DFT results

| Crystal | Symmetry | Theory | Electron effective mass for density of states calculations [m₀] | Effective density of states in the conduction band at 300 K [cm⁻³] | Spacing of the two lowest conduction bands in the spin channel of the CBM [eV] | Energy separation to the opposite-spin conduction band minimum [eV] | Hole eff. mass [m₀] | m_dh* [m₀] |
|---|---|---|---|---|---|---|---|---|
| Sr2NiV11O22 | Pm | r2SCAN+U | 6.1 | 3.8e+20 | 0.01 | 0.65 | 5.4 | 6.0 |